Calculated properties

When C8H10O4 (space group P21) is calculated with HSE06+D3, the calculated smallest direct gap is 6.704 eV.
When In2Ga3Al2P7 (space group R3m) is calculated with HSE06, the lattice constant a is 3.948 Å, the lattice constant c is 67.90 Å, the density is 3.857 g/cm³ and the mean distance to the nearest neighbour is 2.385 Å.
When ordered Hg0.6Zn0.4Se (space group Cm) (+2% uniaxial strain along [100]) is calculated with PBEsol, the volume is 26.3 Å³ per atom.
We ran HSE06 on IrC4N2H4Br2 (space group Cmmm) (remark: doubtful: a missing or small moment may come from starting with too little spin, or none) and found that its calculated band gap is 0.00 eV.
When FeAu (space group Pm-3m) is calculated with GAM (remark: not the ground state), the energy of formation is 0.26 eV per atom.
We ran MACE-MPA-0 (machine-learned potential) on Al2Hf2O7 (space group C2/m) (remark: without LO-TO splitting) and found that its top optical phonon is 881 cm⁻¹.
When ordered ZrSSe0.5Te0.5 (space group Cm) is calculated with r2SCAN+rVV10, the density is 4.844 g/cm³, the mean distance to the nearest neighbour is 2.638 Å, the lattice constant a is 14.15 Å, the lattice constant b is 3.781 Å, the lattice constant c is 6.548 Å and the β of the conventional cell is 117.5 °.
We ran r2SCAN on SrZrWO6 (space group P312) and found that its mean electron mass is 2.32 electron masses.